First-principles data

## monoclinic Fe₂S₃N (Cc)
r2SCAN results
magnetization M: 0.16 μB per atom

## tetragonal Fe₅CoPd₂Ni₂ (P4/mmm), (001) biaxial strain, ε = -2%
r2SCAN results
magnetization M: 1.88 μB per atom

## orthorhombic CrHfTaC₃ (Imm2)
PBEsol results
magnetization M: 0.32 μB per atom

## rhombohedral GdKS₂ (R3̄m)
PBEsol+U+SOC results
magnetization M: 1.74 μB per atom